Calculated properties

| Crystal | System | Functional | Remark | IP of the P+ surface [eV] | Ionization energy of the negative polar surface [eV] | Eea (positively polarised face) [eV] | Electron affinity of the negative polar surface [eV] | Calculated energy gap (counting any surface states) [eV] |
|---|---|---|---|---|---|---|---|---|
| (111) slab in vacuum with 5 cation layers cleaved from bulk cubic HfO2 (space group P-43m) | at -6% biaxial strain, bare, held to its symmetry | r2SCAN+rVV10 | not checked against measurements; keeps its phase only while its symmetry is held; the k-mesh can miss a band edge | 7.24 | 7.56 | 2.79 | 3.11 | 4.45 |